HSE run on As1 B6 N3 P2 [P3m1], neutral nitrogen-on-phosphorus antisite (N_{P}) (site 2 of 2), 48 atoms per supercell, pure elements as reference (remark: doubtful: it includes the strain energy of another functional's geometry) finished: formation energy = -0.75 eV
DSH run on zinc blende GaAs [F-43m], antimony substituting for gallium (Sb_{Ga}), substitution level 1/16 finished: calculated widest gap near the Fermi level = 0.549 eV, calculated gap between filled and empty levels = 0.265 eV; vs expt.: undoped GaAs (sphalerite, F-43m): band gap 1.42 eV (298 K)
GGA-PBEsol run on Cu3 Ga1 Mg2 [P6₃/mmc], tin substituting for gallium (Sn_{Ga}), dopant: Sn, 25% (remark: doubtful) finished: density of states within about 0.4 eV of the Fermi level = 0.282 states/eV per atom
HSE12s run on Cu2 Ni1 Sn4 [R-3m] finished: calculated band gap = 0.00 eV
r2SCAN+SOC run on CrB-type NiB, indium substituting for nickel (In_{Ni}), substitution level 1/12 finished: density of states within about 0.4 eV of the Fermi level = 0.377 states/eV per atom
HISS run on Ag2 Pt1(10-11) surface [P-3m1], 11.4 Å thick (remark: doubtful: it includes the strain energy of another functional's geometry) finished: surface energy = 1.28 J/m2
PBEsol+DMFT run on Y2C3N6 [C2/m], Mn substituting for Y, 12.5% Mn finished: largest lasting moment of a d shell in the paramagnet = 4.018 μB, largest instantaneous moment of a d shell = 4.108 μB
DFT-LDA run on TiAl2 [Pmmn], (100) surface, 7.7 Å film finished: density of states within about 0.2 eV of the Fermi level = 0.920 states/eV per atom
GGA-PBEsol run on Au2 Cu1 Ta1, (110)-oriented film, about 8 Å thick, with lithium in place of the outermost gold finished: work function = 3.49 eV
r2SCAN+SOC run on As1 Ba1 Rh2 Sn1 [I4mm], antimony substituting for arsenic (Sb_{As}), substitution level 1/5 (remark: doubtful: it includes the strain energy of another functional's geometry) finished: substitution energy = 0.62 eV
r²SCAN run on Y3Pd8Cu [Cm], neutral Pd vacancy (site 2 of 4), 36-atom cell finished: density of states within about 0.4 eV of the Fermi level = 0.447 states/eV per atom
r2SCAN+SOC run on Au4 In1 Sn2(010) surface [Pbam], 15.6 Å thick finished: calculated band gap = 0.00 eV
r²SCAN run on In2 Ni1 Y1 [Cmcm], cobalt substituting for nickel (Co_{Ni}), substitution level 1/8 finished: substitution energy = 0.85 eV
HSE run on Co1 Cr1 O4(110) surface [Cmcm], 13.4 Å thick finished: net magnetic moment = 0.61 μB/atom
HSE run on 4H-SnS₂ [P6₃mc], chromium substituting for tin (Cr_{Sn}), substitution level 1/8 (remark: doubtful: it includes the strain energy of another functional's geometry) finished: substitution energy = 0.05 eV
AM05 run on C1 Mo6 N7 Nb2 [P3m1], bismuth substituting for molybdenum (Bi_{Mo}) (site 2 of 6), dopant: Bi, 16.7% finished: density of states within about 0.4 eV of the Fermi level = 0.344 states/eV per atom
PBEsol+DMFT run on ScNi2AsO6 [R3], neutral Ni vacancy (site 2 of 2), 40-atom cell finished: largest lasting moment of a d shell in the paramagnet = 1.840 μB, largest instantaneous moment of a d shell = 1.895 μB
GGA-PBEsol run on Eu1 K1 Na1 Nb1 O5(100) surface [P4/nmm], 5.6 Å thick finished: electron affinity = 4.18 eV
PET-OMAD-S+D3(BJ) (machine-learned potential) run on FeSi-type RuSi [P2₁3], lithium substituting for silicon (Li_{Si}), substitution level 1/16 finished: substitution energy = 1.73 eV
r²SCAN run on Ag1 In3 Ti4 [I4/mmm] finished: density of states within about 0.4 eV of the Fermi level = 0.955 states/eV per atom
HSE run on TlSe-type In₀.₅Ga₀.₅Te [I4/mcm], bismuth substituting for gallium (Bi_{Ga}), substitution level 1/8 finished: calculated widest gap near the Fermi level = 0.220 eV, calculated gap between filled and empty levels = 0.220 eV
r²SCAN run on ordered Hf₀.₅Ti₀.₅Te₂ [Imma], scandium substituting for hafnium (Sc_{Hf}), substitution level 1/4 finished: substitution energy = -0.62 eV
TM run on Al2 Ca1 Ga1(001) surface [Pnma], 5.6 Å thick (remark: doubtful) finished: work function = 3.77 eV
HSE06+D3 run on WMoS2Te2 [P2/m], sheet, 1 layer finished: cleavage energy = 0.36 J/m2